Simulation summary

In3SbAs2 (space group Cmc21) by PBE (remark: doubtful: it includes the strain energy of another functional's geometry) → mixing enthalpy with respect to P63mc InSb and P63mc InAs 7.777 meV atom⁻¹